Computed values

## thermal ALD of RhSi on Si-terminated MnP-type RhSi(011) (axes b < a < c) from [RhCl(PF3)2]2, then SiH4, then H2, doses: 10 Pa for 2 s then 100 Pa for 10 s then 100 Pa for 10 s, with 5 s purges
a mean-field microkinetic model on r²SCAN+rVV10//rev-vdW-DF2 (worse than guessing on published processes) results
remark: this model missed its lab check; growth from the precursor alone may be false; some by-products' volatility is assumed; saturation is unsure, as dense layers rebuild the surface; self-limited growth, with solid SiP favoured
net per-cycle Rh growth at 300 °C: 1.2 atoms/nm²
net per-cycle Si growth at 300 °C: 1.6 atoms/nm²